Calculated properties

formula; space group; case; method; volume [Å³/atom]
rubidium palladium fluoride Rb2PdF5; No. 123; 2.5 GPa; PET-MAD-S 1.6 (machine-learned potential); 17.4